DFT results

Calculations on Ni$_{2}$GeSi in Pmn2$_{1}$, No. 31 with PBE (remark: doubtful: it includes the strain energy of another functional's geometry) yield an E$_{f}$ of -0.36 eV per atom. With r2SCAN+rVV10, we obtain for a 2D sheet of 1T-stannic selenide in P$\bar{3}$m1, No. 164 (1-layer-thick film) (remark: doubtful: it includes the strain energy of another functional's geometry) an E$_{f}$ of -0.38 eV per atom. Calculations on γ-TaNO with MACE-MPA-0 (machine-learned potential) yield an E$_{f}$ of -2.04 eV per atom. With PBEsol, we obtain for In2Ga2AsSb3 in Amm2 an E$_{f}$ of -0.10 eV per atom. Calculations on HfRhSi in P$\bar{6}$2m, No. 189 with MACE-MPA-0 (machine-learned potential) yield an E$_{f}$ of -1.05 eV per atom. Calculations on NiH in Fm-3m with PBEsol yield an E$_{f}$ of -0.14 eV per atom. Experimentally, NiH (Fm-3m) has a formation enthalpy of -4.4 kJ/mol. Calculations on Sr$_{3}$CaPb$_{12}$ in Im$\bar{3}$m, No. 229 with r2SCAN yield an E$_{f}$ of -0.44 eV per atom. With rev-vdW-DF2, we obtain for a 2D sheet of Ge$_{2}$SeTe in P2$_{1}$/m, No. 11 (1-layer-thick film) an E$_{f}$ of -0.09 eV per atom. With PBE, we obtain for HfTaC$_{2}$ in P4/mmm, No. 123 (remark: doubtful: it includes the strain energy of another functional's geometry) an E$_{f}$ of -0.83 eV per atom. With r2SCAN, we obtain for indium gallium zinc oxide in R3m, No. 160 an E$_{f}$ of -1.88 eV per atom. With PBE, we obtain for epsilon-AuSn$_{2}$ an E$_{f}$ of -0.14 eV per atom. When it is measured, the formation enthalpy is -42.43 kJ/mol (ε, 273 K). With r2SCAN, we obtain for a 2D sheet of Sb$_{4}$Se$_{5}$S (remark: doubtful: it includes the strain energy of another functional's geometry) an E$_{f}$ of -0.25 eV per atom.